Computed values

[vdW-DF] tetragonal Ta2Se (No. 129), +3% (001) biaxial strain: density of electronic states g(E) within roughly 0.2 eV on either side of the Fermi level = 0.575 states/eV per atom, total energy per atom referenced to zero strain = 29.82 meV per atom, ⟨σ_∥⟩ (tension positive) = 7.643 GPa
[DFT-LDA] cubic LiZnGe (No. 216): density of electronic states g(E) within roughly 0.2 eV on either side of the Fermi level = 0.365 states/eV per atom, ⟨v_F⟩ = 10.65 10⁵ m/s